{"formula": "*SiH₃Cl → *SiH₂Cl + *H on NbSi₂(10-12) (Si-terminated)", "xc": "harmonic transition-state theory on r²SCAN+rVV10//rev-vdW-DF2", "remark": "the same calculation in rev-vdW-DF2 missed its lab check on barriers", "log10 kf(200 °C) in s⁻¹": 13.0, "log10 kf(300 °C) in s⁻¹": 13.1, "log10 kf(400 °C) in s⁻¹": 13.1, "log10 kb (s⁻¹ per site, unit coverages) at 300 °C": 8.1, "log10 of the reactive sticking coefficient at 300 °C": 0.0}
{"formula": "*SiH₃I → *SiH₃ + *I on TaSi₂(10-12) (Si-terminated)", "xc": "harmonic transition-state theory on optB88-vdW//rev-vdW-DF2", "remark": "the same calculation in rev-vdW-DF2 missed its lab check on barriers; it probably has a faster way to split; the saddle is mainly another motion than the bond's breaking", "log10 kf(200 °C) in s⁻¹": 10.5, "log10 kf(300 °C) in s⁻¹": 10.7, "log10 kf(400 °C) in s⁻¹": 10.9, "log10 of the reactive sticking coefficient at 300 °C": -1.3}
{"formula": "the reaction 2 NH2* → NH3* + NH* on Mo/N-terminated β-Mo2N(001)", "xc": "harmonic transition-state theory on r²SCAN+rVV10//rev-vdW-DF2", "remark": "the same calculation in rev-vdW-DF2 missed its lab check on barriers; the barrier may be too low, as DFT didn't follow the whole path", "200 °C forward rate constant per site at unit coverages, log10(k/s⁻¹)": 6.6, "300 °C forward rate constant per site at unit coverages, log10(k/s⁻¹)": 7.7, "400 °C forward rate constant per site at unit coverages, log10(k/s⁻¹)": 8.5}
{"formula": "elementary step AlH(CH₃)₂Cl* → AlH(CH₃)₂* + Cl* at the Al/Rh-terminated (110) surface of RhAl", "xc": "harmonic transition-state theory on RPBE//rev-vdW-DF2", "remark": "a bond is so stretched that an adsorbate may be little more than its pieces; the barrier may be far too high, as the path may not begin at the reactant's lowest pose; only an estimate, as no saddle converged", "log10 kf(200 °C) in s⁻¹": 9.0, "log10 kf(300 °C) in s⁻¹": 9.6, "log10 kf(400 °C) in s⁻¹": 10.0, "log10 kb (s⁻¹ per site, unit coverages) at 300 °C": 8.2}